{"compound": "CoSb2O3Cl2", "space_group": "P-1", "method": "r²SCAN+U+rVV10", "magnetization M [μ_B/atom]": 0.00}
{"compound": "Sr8AuBi5", "space_group": "I-4", "method": "hybrid DFT (HSE06)", "calculated band gap [eV]": 1.03}
{"compound": "BiTh2N2", "space_group": "I4/mmm", "method": "DFT (r2SCAN)", "Bi 6s partial density of states at the Fermi level per eV per Bi atom": 0.010, "Bi 6p partial density of states at the Fermi level per eV per Bi atom": 0.52, "Th 6d partial density of states at the Fermi level per eV per Th atom": 0.045, "Th 5f partial density of states at the Fermi level per eV per Th atom": 0.039, "N 2p partial density of states at the Fermi level per eV per N atom": 0.024}
{"compound": "RhGaAl", "space_group": "I4mm", "method": "DFT (r2SCAN)", "Al 3p orbital occupancy per atom": 2.0, "barycentre of the filled part of the Al 3p band referenced to the Fermi energy [eV]": -4.68}
{"compound": "Sr3Al2Sn2", "space_group": "Immm", "method": "DFT (r2SCAN)", "DOS at the Fermi level [per eV per atom]": 0.28}
{"compound": "CuPS", "space_group": "Pnma", "method": "DFT (r2SCAN)", "bulk modulus [GPa]": 89}
{"compound": "KInSnCl6", "space_group": "P312", "method": "r²SCAN+rVV10", "hole effective mass in the ab plane [m_0]": 6.8, "effective mass of holes in the c direction [m_0]": 4.2}
{"compound": "ZrNb2Fe9", "space_group": "R-3m", "method": "DFT (r2SCAN)", "magnetisation μ_0M [T]": 1.32, "degree of spin polarisation at the Fermi energy [%]": 18}
{"compound": "K2LiAl3F12", "space_group": "R-3m", "method": "DFT (r2SCAN)", "K 3p orbital occupancy per atom": 6.0, "occupied K 3p band center relative to the valence band maximum [eV]": -10.01, "Al 3p orbital occupancy per atom": 0.5, "occupied Al 3p band center relative to the valence band maximum [eV]": -3.60, "F 2p orbital occupancy per atom": 5.7, "occupied F 2p band center relative to the valence band maximum [eV]": -1.87}
{"compound": "Ra2AgF6", "space_group": "Cmce", "method": "DFT (r2SCAN)", "electron effective mass m* [m_0]": 5.00}
{"compound": "Sr2PtIrO6", "space_group": "C2/m", "method": "DFT (r2SCAN)", "linear pressure coefficient of E_g [meV/GPa]": -6.4, "calculated band-gap deformation potential dE_g/d ln V [eV]": 0.80, "calculated a_V (lowest direct gap) [eV]": 0.98, "log-log slope of magnetic moment versus volume": 0.31, "bulk modulus under hydrostatic loading [GPa]": 126}
{"compound": "BaLa2S4", "space_group": "Cmcm", "method": "r²SCAN+rVV10", "ΔH_f [eV atom⁻¹]": -2.49}
{"compound": "Pr2H2SeS", "space_group": "P-3m1", "method": "r²SCAN shifted to the HSE06 gap", "remark": "4f levels left out", "E_onset (direct absorption, α = 1/μm) [eV]": 2.78, "calculated absorption threshold measured from the band-gap energy [eV]": 0.00, "E_onset (direct absorption, α = 10/μm) [eV]": 3.61, "α_direct at λ = 589 nm [per μm]": 0.00, "theoretical maximum power conversion efficiency of a 0.5 μm thick solar cell from direct absorption [%]": 7.3}
{"compound": "GeSi3", "space_group": "P-4m2", "method": "r²SCAN shifted to the HSE06 gap", "calculated absorption threshold measured from the band-gap energy [eV]": 1.87, "E_onset (direct absorption, α = 10/μm) [eV]": 3.09, "α_direct at λ = 589 nm [per μm]": 0.36, "theoretical maximum power conversion efficiency of a 0.5 μm thick solar cell from direct absorption [%]": 6.8}
{"compound": "BaZn2SbAs", "space_group": "P4/nmm", "method": "DFT (r2SCAN)", "elastic modulus c11 [GPa]": 83.4, "elastic modulus c12 [GPa]": 57.7, "elastic modulus c13 [GPa]": 27.8, "elastic modulus c33 [GPa]": 93.1, "elastic modulus c44 [GPa]": 32.8, "elastic modulus c66 [GPa]": 16.1}
{"compound": "Ti2Ni9Sn", "space_group": "P4/mmm", "method": "DFT (r2SCAN)", "Ti 3d partial density of states at the Fermi level per eV per Ti atom": 0.10, "Ni 3d partial density of states at the Fermi level per eV per Ni atom": 0.13, "Sn 5s partial density of states at the Fermi level per eV per Sn atom": 0.017, "Sn 5p partial density of states at the Fermi level per eV per Sn atom": 0.22}